Within DFT-PBEsol, orthorhombic CdAgPO4 [Cmcm] is found to have an energy of formation of -1.57 eV per atom.